Calculated properties

## AlTaO4 (aluminum orthotantalate) (#109)
r2SCAN results
magnetic moment: 0.00 μB/atom

## Mo2O3 (Immm)
r²SCAN+U results
mass per unit volume: 6.37 g/cc

## vanadium aluminum carbide (VAl4C4) (#11), double counting: fixed, bands: pbesol, kelvin: 600
PBEsol+DMFT at 600 K with a fixed double counting results
share of the density of states projected onto magnetic ions at the poorer gap edge in dynamical mean-field theory (0 if there is no gap or a wide band sets it): 0.00 %

## La-Co-Ru compound La4Co5Ru (#5)
r2SCAN results
modulus of elasticity in shear: 15 GPa
elastic modulus: 42 GPa